- CrV5(PO4)6 in P1: r2SCAN+U shifted to the HSE06 gap absorption coefficient at 589 nm from direct transitions 13 per μm